First-principles data

Within r2SCAN meta-GGA, an O atom (bonded to 2 Ga and 1 Zn; 3.79 Å from the defect) at interstitial H (charge -1; as a hydroxyl; nearest metals Zn at 2.5 Å, In at 2.8 Å, Ga at 2.9 Å, In at 2.9 Å and Ga at 3.5 Å) in amorphous InGaZnO4 of low density (4.75 g/cm³) (remark: such values missed their lab check; a learned potential made the glass; it may ionize in a larger cell; metals trap two of the electrons, and in HSE06 such forms are almost never as stable as charge +1; includes a lasting rearrangement of the glass) is found to have a ¹⁷O QCC (C_Q) of 5.13 MHz and an EFG asymmetry parameter η of 0.23.